{"formula": "Zn2VN3", "sg": "Cmc21", "case": "temperature: 300, carriers: electrons, doping: 19", "xc": "r2SCAN meta-GGA", "P-wave modulus (AMSET input) [GPa]": 270}
{"formula": "Al₅Ba₄GaO₁₆W", "sg": "No. 119", "case": "(112)-oriented surface", "xc": "r2SCAN meta-GGA", "E_surf [J/m²]": 1.1}
{"formula": "C₃ScTa₂", "sg": "No. 71", "xc": "r2SCAN meta-GGA", "E_f [eV atom⁻¹]": -0.8}
{"formula": "ordered In₀.₂₅Ga₀.₅Al₀.₂₅Sb", "sg": "No. 121", "xc": "r2SCAN+rVV10", "E_f [eV atom⁻¹]": -0.2}
{"formula": "Dy₄S₇Sc", "sg": "No. 12", "xc": "r2SCAN+rVV10", "rigidity modulus [GPa]": 46, "tensile modulus [GPa]": 117}
{"formula": "Ca₂CrO₁₂Re₂", "sg": "No. 60", "xc": "r2SCAN meta-GGA", "calculated density [g/cm3]": 3.34, "energy relative to competing phases [meV/atom]": 35, "cohesion energy [eV atom⁻¹]": 5.60}
{"formula": "ordered RuGe₀.₅Si₀.₅", "sg": "No. 4", "case": "temperature: 600, bands: hse06, carriers: holes, doping: 19", "xc": "derived from AMSET without the carriers' screening of phonons (r2SCAN's bands fitted to HSE06's, with spin-orbit coupling), and from the phonons' Boltzmann equation (r2SCAN)", "figure of merit zT at 600 K and optimal hole doping, with κl scaled from its 300 K value": 0.76}
{"formula": "ZnAs", "sg": "Pbca", "case": "(111) surface", "xc": "r2SCAN+rVV10", "ionisation energy [eV]": 4.6}
{"formula": "Tl2HgCdO4", "sg": "P4/mmm", "xc": "r2SCAN meta-GGA", "atomic volume [Å³/atom]": 15}
{"formula": "MoBO3", "sg": "P6322", "xc": "r2SCAN meta-GGA", "highest magnetic moment on any atom [μB]": 1.74, "μ0M [T]": 0.00, "min(E_non-FM) − EFM [meV per magnetic atom]": -28.5}
{"formula": "silicon carbide", "sg": "No. 180", "xc": "r2SCANh", "calculated electronic band gap [eV]": 1.7, "measured": "SiC (4H, P63mc): band gap = 3.2 eV (300 K)"}
{"formula": "bismuth scandate", "sg": "No. 161", "case": "(112̄3)-oriented surface", "xc": "r2SCAN meta-GGA", "E_surf [J/m²]": 1.1}
{"formula": "CoFe₃Si₄", "sg": "No. 1", "case": "(012̄)-oriented surface", "xc": "r2SCAN meta-GGA", "E_surf [J/m²]": 2.3}
{"formula": "As₂Nb₃Te₂", "sg": "No. 160", "xc": "optB86b-vdW", "calculated density [g/cm3]": 7.64, "energy relative to competing phases [meV/atom]": 28, "N(EF) [per eV per atom]": 0.57}
{"formula": "MnNbTe", "sg": "No. 216", "case": "wavelength: 589", "xc": "HSE06 with independent particles", "HSE06 high-frequency dielectric constant in the independent-particle approximation": 20.59}
{"formula": "SnO", "sg": "P31c", "xc": "r2SCAN+rVV10", "rigidity modulus [GPa]": 23, "tensile modulus [GPa]": 59}
{"formula": "Al₃CrS₆", "sg": "No. 146", "xc": "r2SCAN meta-GGA", "remark": "without scattering by spins", "lattice thermal conductivity along the a axis at 300 K from the Boltzmann transport equation with r2SCAN [W/m·K]": 7.79, "lattice thermal conductivity along the b axis at 300 K (BTE, r2SCAN) [W/m·K]": 7.79, "κL along c at 300 K (r2SCAN-BTE) [W/m·K]": 5.32, "lattice contribution to the thermal conductivity at 300 K (directional average, single isotope per element, r2SCAN + BTE) [W/m·K]": 7.00, "max. principal κL (300 K, BTE, r2SCAN) [W/m·K]": 7.79}
{"formula": "Mg8CuAg7Sb8", "sg": "C2", "case": "temperature: 300", "xc": "r2SCAN+rVV10", "max. principal κL (300 K, BTE, r2SCAN) [W/m·K]": 0.64, "lattice contribution to the thermal conductivity at 300 K (directional average, single isotope per element, r2SCAN + BTE) [W/m·K]": 0.59, "four-phonon contribution to the total scattering rate of heat-carrying phonons at 300 K (BTE, r2SCAN) [%]": 21.7, "phonon mean free path at 50% cumulative lattice thermal conductivity at 300 K (BTE, r2SCAN) [nm]": 14.8, "lattice thermal conductivity along the a axis at 300 K from the Boltzmann transport equation with r2SCAN [W/m·K]": 0.57, "lattice thermal conductivity along the b axis at 300 K (BTE, r2SCAN) [W/m·K]": 0.64}
{"formula": "BCuSe₃Sr", "sg": "No. 4", "xc": "HSE06 hybrid DFT", "E_f [eV atom⁻¹]": -0.9}
{"formula": "Cu₂Na₄O₈SnTi", "sg": "No. 2", "xc": "a learned potential, harmonic, on a structure that the potential relaxed and DFT didn't", "wavenumber of the lowest-lying q = 0 optical phonon computed with an ML potential (negative for an unstable mode) [cm^-1]": 133, "highest Γ-point phonon frequency without LO-TO splitting (machine-learning potential) [cm^-1]": 627, "lowest phonon frequency at cell-doubling wavevectors from a machine-learning potential (negative if imaginary) [cm^-1]": 72, "wavenumber of the largest imaginary mode from a machine-learned force field (written as negative, 0 if absent) [cm^-1]": 0, "maximum phonon frequency (machine-learning potential) [cm^-1]": 670, "average phonon frequency from a machine-learning interatomic potential [cm^-1]": 327}
{"formula": "Hg2MoO4", "sg": "Pc", "xc": "r2SCAN with independent particles and HSE06's gap, at long wavelengths", "long-wavelength birefringence in the independent-particle approximation": 0.441, "zero-frequency IPA refractive index n(0)": 2.37}
{"formula": "BaMgMo3O8", "sg": "P63mc", "case": "(10-11) surface", "xc": "r2SCAN meta-GGA", "remark": "may be polar", "E_surf [J/m²]": 1.2}
{"formula": "TcGa2Sn", "sg": "P42/mnm", "xc": "r2SCAN+rVV10", "rigidity modulus [GPa]": 62, "tensile modulus [GPa]": 158}
{"formula": "Zn10Ni3O16", "sg": "C2/m", "xc": "r2SCAN meta-GGA", "rigidity modulus [GPa]": 64, "tensile modulus [GPa]": 168}